Simulation summary

Compound & System & Theory & Remark & Isotropic 69Ga hyperfine parameter at the most spin-polarized atom in charge state +2 [MHz] \\
\hline
nitrogen vacancy near the SiO$_2$/GaN(1$\bar{1}$00) interface & d = 1.7 Å from interface 1 into GaN, NN: 4 Ga & DFT-HSE06 & one site in one model; the defect moves or rebonds away from this site; its rebonding leaves an atom further out short of a bond; this method missed its lab check & 1108.1 \\
nitrogen vacancy near the Al$_2$SiO$_5$/GaN(0001) interface & GaN side of interface 2, the N-face (000$\bar{1}$) of GaN facing Al$_2$SiO$_5$, 3.5 Å in, 4 Ga neighbours & DFT-HSE06 & one site in one model; this method missed its lab check & 338.3 \\